[PBE0-D3(BJ)] gas-phase reaction CH3C(CH3)NCHCH2 → CH3C(CH3)NH + C2H2 (remark: not checked against measurements): ΔH_rxn at 298 K = 171.3 kJ mol⁻¹, entropy change of the reaction at 298 K and 1 bar = 148 J/(mol K)